DFT results

We ran PBEsol on Be2Si2As3P (C2) and found that its atomic volume is 18 Å³ per atom.
When Ba₂NiCu (R3m, no. 160) is calculated with r2SCAN, the density of electronic states g(E) within roughly 0.2 eV on either side of the Fermi level is 0.976 states/eV per atom and the average vF is 2.858 10⁵ m/s.
We ran vdW-DF2 on Ta₂Ti (P6₃/mmc, no. 194) (remark: doubtful: it includes the strain energy of another functional's geometry) and found that its formation energy per atom is 0.2 eV atom⁻¹.
We ran HSE06 on the (110) surface plane of Ti₄VGa₅ (P4/mmm, no. 123) (d_slab = 7.7 Å) (remark: doubtful: it includes the strain energy of another functional's geometry) and found that its E_surf is 1.7 J/m².
When the (11-20) surface of MoRuGe (P-6m2) (4.2 Å film) is calculated with PBEsol, the density of electronic states g(E) within roughly 0.2 eV on either side of the Fermi level is 0.898 states/eV per atom.
When SrSbO3 (R3) is calculated with MACE-MPA-0+D3(BJ) (machine-learned potential), the formation energy per atom is -2.2 eV atom⁻¹.
When the (010) surface plane of Cu₂SiS₂Se (Imm2, no. 44) (d_slab = 5.5 Å) is calculated with mBEEF, the calculated VBM–CBM gap is 1.0 eV.
We ran HSEsol on the (110) surface plane of BaAs₂Te₂Se₆ (P1̄, no. 2) (d_slab = 4.3 Å) and found that its electron affinity χ is 3.3 eV.
When a Vac_Te[0] center (site 3 of 4) in InBi₄Te₇ (P3̄m1, no. 164) (cell size N_atoms = 36) is calculated with r²SCAN+D3(BJ), the density of electronic states g(E) within roughly 0.4 eV on either side of the Fermi level is 0.277 states/eV per atom.
When a Cd_Al center (next to 5 Al and 6 Cu) in eta2-AlCu (1-in-15 replacement) is calculated with PBEsol, the density of electronic states g(E) within roughly 0.4 eV on either side of the Fermi level is 0.200 states/eV per atom.
We ran EAM (force field) on Ta₃Mo (P2₁/m, no. 11) and found that its atomic volume is 17 Å³ per atom.
When Fe₆Nb₆SO₂₃ (P1, no. 1) is calculated with LDA (remark: not the ground state), the highest spin moment of any atom is 3.839 Bohr magnetons.